First-principles data

Re2O7 (space group Cmc21), (100) surface by r2SCAN => ionization energy 9.2 eV